{"compound": "Ruddlesden-Popper Sr5Ti4O13 with 1 La for Sr and 1 Al for Ti in 2 formula units", "system": "lowest arrangement found, stress-free, space group P1, the ideal Ruddlesden-Popper cell's axes a ≤ b", "method": "GGA-PBEsol", "remark": "the same calculation in r2SCAN+rVV10 missed its lab check; functionals disagree on whether it's polar; the cell is polar, so this may be a frozen ferroelectric's response", "soft-mode frequency along a [cm-1]": 40, "soft-mode frequency along b [cm-1]": 55, "soft-mode frequency along c [cm-1]": 278, "soft-mode share of the ionic permittivity along a": 0.18, "soft-mode share of the ionic permittivity along b": 0.28, "soft-mode share of the ionic permittivity along c": 0.19}
{"compound": "Er-substituted anatase TiO2 with 2 Er on the Ti sublattice and 1 vacancy on the O sublattice per 8 f.u.", "system": "lowest arrangement found, stress-free, space group P1, the ideal anatase cell's axes a ≤ b", "method": "LDA", "remark": "the same calculation in r2SCAN+rVV10 missed its lab check; the anatase cell is probably only metastable", "soft-mode frequency along a [cm-1]": 540, "soft-mode frequency along c [cm-1]": 79, "soft-mode share of the ionic permittivity along a": 0.12, "soft-mode share of the ionic permittivity along b": 0.19, "soft-mode share of the ionic permittivity along c": 0.11}
{"compound": "BaZrO3 perovskite with 2 Nb on Zr sites and 1 barium vacancy per 8 f.u.", "system": "lowest arrangement found, stress-free, space group R-3m, pseudocubic axes a ≤ b ≤ c", "method": "LDA", "remark": "the same calculation in r2SCAN+rVV10 missed its lab check", "soft-mode frequency along a [cm-1]": 75, "soft-mode frequency along b [cm-1]": 75, "soft-mode frequency along c [cm-1]": 75, "soft-mode share of the ionic permittivity along a": 0.13, "soft-mode share of the ionic permittivity along b": 0.13, "soft-mode share of the ionic permittivity along c": 0.13}
{"compound": "Ruddlesden-Popper Ca4Ti3O10", "system": "(001) film at +2% biaxial strain, space group Pc, the ideal Ruddlesden-Popper cell's axes a ≤ b", "method": "GGA-PBEsol", "remark": "the same calculation in r2SCAN+rVV10 missed its lab check; the Ruddlesden-Popper cell can't hold tilts that may lower it; the cell is polar, so this may be a frozen ferroelectric's response; r2SCAN+rVV10 missed a lab check of how strain shifts anatase's soft mode", "soft-mode frequency along a [cm-1]": 63, "soft-mode frequency along b [cm-1]": 63, "soft-mode frequency along c [cm-1]": 200, "soft-mode share of the ionic permittivity along a": 0.16, "soft-mode share of the ionic permittivity along b": 0.16, "soft-mode share of the ionic permittivity along c": 0.16}